Calculated properties

r2SCAN with HSE06 band edges run on zinc-blende GeSi in F-43m, interstitial O (remark: a further charge may be stable; a lower state may be missing) finished: only stable charge = 0.00 e
r2SCAN with HSE06 band edges run on InAl7N8 in Cm, Ga on Al's site, an ordered alloy, on the 2a site with 4 N neighbours at a mean 1.91 Å finished: only stable charge = 0.00 e
r2SCAN with HSE06 band edges run on tetragonal lead titanium oxide in P4mm, substitutional Ge on the Ti site (remark: a further charge may be stable) finished: only stable charge = 0.00 e
r2SCAN with HSE06 band edges run on Si2ON2 (disilicon dinitride oxide) in Cmc21, Na at an interstitial site (remark: a lower state may be missing; the carriers may be the host's own; a further charge may be stable) finished: only stable charge = 1 e
r2SCAN with HSE06 band edges run on GeSi3 in P-4m2, substitutional Ru on the Ge site, ordered phase of the alloy (remark: a further charge may be stable; this method missed its lab check) finished: only stable charge = 0.00 e
HSE06 run on 2H-molybdenum(IV) sulfide in P63/mmc, substitutional Se on the S site finished: only stable charge = 0.00 e
r2SCAN with HSE06 band edges run on HfZrO4 (hafnium zirconate) in P-1, substitutional Ga on the Hf site, ordered phase of the alloy (remark: a further charge may be stable; this method missed its lab check) finished: only stable charge = -1 e
r2SCAN with HSE06 band edges run on cubic strontium titanium oxide, substitutional Pb on the Sr site (remark: a further charge may be stable) finished: only stable charge = 0.00 e
HSE06 run on α-GeTe in R3m, Sr on Ge's site (remark: this method missed its lab check) finished: only stable charge = 0.00 e
DD-RSH-CAM run on In4AsP3 in P-43m, substitutional Sb on the P site, ordered phase of the alloy finished: only stable charge = 0.00 e
HSE06 run on AlAs (aluminium arsenide), substitutional Sc on the Al site finished: only stable charge = 0.00 e
r2SCAN with HSE06 band edges run on CuAu-ordered AlGaAs2 in P-4m2, substitutional In on the Ga site, ordered phase of the alloy finished: only stable charge = 0.00 e
r2SCAN with HSE06 band edges run on α-gallia, substitutional In on the Ga site finished: only stable charge = 0.00 e
HSE06 run on Si2CN4 (silicon carbodiimide nitride) in Aea2, Li at an interstitial site (remark: a lower state may be missing; the carriers may be the host's own; a further charge may be stable; this method missed its lab check) finished: only stable charge = 1 e
HSE06 run on α-trisilicon tetranitride in P31c, Li at an interstitial site (remark: the carriers may be the host's own; a lower state may be missing; a further charge may be stable; this method missed its lab check) finished: only stable charge = 1 e
r2SCAN+rVV10 with HSE06 band edges run on alpha-GeSe in Pnma, Sn on Ge's site finished: only stable charge = 0.00 e
DD-RSH-CAM run on rhombohedral antimony tritelluride in R-3m, substitutional As on the Sb site (remark: this method missed its lab check) finished: only stable charge = 0.00 e
DD-RSH-CAM run on InP (indium(III) phosphide), substitutional Er on the In site finished: only stable charge = 0.00 e
DD-RSH-CAM run on As2Se3 (arsenic(III) selenide) in C2/m, substitutional La on the As site, 4i lattice site, nearest-neighbour shell of 3 Se atoms, mean separation 2.47 Å (remark: this method missed its lab check) finished: only stable charge = 0.00 e
DD-RSH-CAM run on 2H-tungsten(IV) selenide, substitutional S on the Se site finished: only stable charge = 0.00 e
DD-RSH-CAM run on cubic aluminium phosphide, substitutional N on the P site finished: only stable charge = 0.00 e
HSE06 run on 2H-tungsten disulphide, Pd at an interstitial site (remark: a lower state may be missing; a further charge may be stable; this method missed its lab check) finished: only stable charge = 0.00 e
r2SCAN with HSE06 band edges run on zinc-blende GaAs in F-43m, Y on Ga's site finished: only stable charge = 0.00 e
DD-RSH-CAM run on cubic diamond (carbon), Si at a substitutional site finished: only stable charge = 0.00 e
HSE06 run on GaP (gallium(III) phosphide), substitutional Al on the Ga site finished: only stable charge = 0.00 e
r2SCAN with HSE06 band edges run on bixbyite In2O3 in Ia-3, Sc on In's site, on the 24d site with 6 O neighbours at a mean 2.19 Å (remark: a further charge may be stable) finished: only stable charge = 0.00 e
r2SCAN with HSE06 band edges run on B4C (tetraboron carbide) in Cm, substitutional Ge on the C site, at the 2a Wyckoff position with 6 B nearest neighbours, average distance 1.74 Å finished: only stable charge = 0.00 e
DD-RSH-CAM run on InAs (indium(III) arsenide), substitutional Er on the In site (remark: this method missed its lab check) finished: only stable charge = 0.00 e
r2SCAN+rVV10 with HSE06 band edges run on trigonal Te in P3121, Se on Te's site (remark: this method missed its lab check) finished: only stable charge = 0.00 e
DD-RSH-CAM run on InN (indium(III) nitride), substitutional La on the In site (remark: this method missed its lab check) finished: only stable charge = 0.00 e
r2SCAN+rVV10 with HSE06 band edges run on ZnTe (zinc telluride), substitutional Mg on the Zn site finished: only stable charge = 0.00 e
DD-RSH-CAM run on Ge (germanium), Sn at a substitutional site (remark: this method missed its lab check) finished: only stable charge = 0.00 e